Simulation summary

Crystal & System & Functional & Remark & C 1s core-level shift with respect to C_Si in the 0 charge state [eV] & C 1s initial-state CLS vs. C_Si (q = 0) [eV] & C 1s XPS shift due to final-state effects (referenced to carbon substituting for silicon in the 0 charge state) [eV] \\
\hline
low quartz (SiO$_2$) & complex of a C-on-Si substitution and an Al-on-Si substitution, charge -1, atom: C with 4 O at 1.32 to 1.43 Å, part of the defect & r²SCAN ΔSCF & such values missed their lab check & -1.45 & -1.46 & 0.01 \\